Simulation summary

Compound & Case & Theory & Remark & ¹⁷O quadrupolar coupling constant C_Q [MHz] \\
\hline
amorphous phase of InGaZnO4 (3 K/ps quench) & O atom (bonded to 3 Ga; 3.14 Å from the defect) at an O vacancy holding one H (charge -1; as H on metal; the missing O was bonded to 2 In and 1 Zn; nearest metals In at 1.8 Å, In at 1.8 Å, Zn at 2.0 Å, Ga at 3.0 Å and Ga at 3.4 Å) & LAK on r²SCAN geometries & such values missed their lab check; a learned potential made the glass; metals trap two of the electrons, and in HSE06 such forms are almost never as stable as charge +1 & 5.86 \\